First-principles data

1. ordered MoS0.5Se0.5Te (space group No. 156), Fe at the Mo position (next to 6 Te), 1 out of 8: r2SCAN+rVV10 net magnetic moment of the simulation cell (spin only) 2.001 Bohr magnetons, maximum site-projected spin moment 2.560 Bohr magnetons
2. ordered In0.5Ga0.25Al0.25Sb0.625As0.375 (space group No. 6): DFT-LDA E_form -0.13 eV atom⁻¹
3. GeSi2N4 (space group No. 74), neutral Ge vacancy, supercell size: 28 atoms: DFT (PBEsol) mean outward NN displacement Δr around the defect 0.087 Å, max. displacement of host atoms 0.095 Å
4. ordered Ge0.5Si0.5O2 (space group No. 20), (110) slab, 5.0 Å slab: DFT (PBE) calculated band gap 4.15 eV